{"formula": "MnS (manganese(II) sulfide)", "sg": "P63/mmc", "xc": "r2SCAN+rVV10", "max. atomic moment [μ_B]": 4.21, "saturation magnetisation μ_0M_s [T]": 0.00, "lowest energy among non-FM spin configurations, referenced to FM [meV per magnetic atom]": -236, "experiment": "MnS (α, Fm-3m): ordered moment 5 μB (for Mn, 4.2 K)"}
{"formula": "NiAs-type chromium monotelluride", "sg": "P63/mmc", "case": "(10-10) surface", "xc": "r2SCAN meta-GGA", "surface energy per unit area [J m⁻²]": 0.47}
{"formula": "IrI2Br2", "sg": "P-1", "case": "without spin polarization", "xc": "r2SCAN+rVV10", "formation energy [eV atom⁻¹]": -0.25}
{"formula": "Mo4Ir5Ge", "sg": "P21/m", "xc": "r2SCAN meta-GGA", "theoretical band gap [eV]": 0.00}
{"formula": "K2Na3B3", "sg": "P-3m1", "xc": "r2SCAN meta-GGA", "theoretical density [g/cm^3]": 1.05, "formation energy with respect to competing phases [meV/atom]": 297, "cohesive energy Ec [eV atom⁻¹]": 2.70, "density of states at the Fermi energy [per eV per atom]": 0.36}
{"formula": "CaSc2O4 (calcium scandate)", "sg": "Cmcm", "xc": "HSE06 hybrid DFT", "HSE06 bulk modulus [GPa]": 160, "elastic shear modulus μ at the HSE06 level [GPa]": 89, "elastic modulus E at the HSE06 level [GPa]": 225}
{"formula": "Sr2HfGeO6", "sg": "I4122", "xc": "r2SCAN meta-GGA", "formation energy [eV atom⁻¹]": -3.06}
{"formula": "Y2ZrS5", "sg": "Pnma", "xc": "r2SCAN+rVV10", "magnetization M [μ_B/atom]": 0.00}